Simulation summary

Within SevenNet-l3i5 (machine-learned potential), Bi2RuZr3Hf3 (P-62m, no. 189) is found to have an elastic constant C44 of 35.78 GPa, a Poisson's ratio (Hill average) of 0.409, a longitudinal speed of sound in a polycrystal of 3.516 km/s, a transverse speed of sound in a polycrystal of 1.380 km/s and an elastic Debye temperature of 164.9 K.

Within PET-OMat-S (machine-learned potential), NbTi3B4 (R-3m, no. 166) is found to have an elastic constant C44 of 113.8 GPa, a Poisson's ratio (Hill average) of 0.368, a longitudinal speed of sound in a polycrystal of 7.171 km/s, a transverse speed of sound in a polycrystal of 3.274 km/s and an elastic Debye temperature of 482.1 K.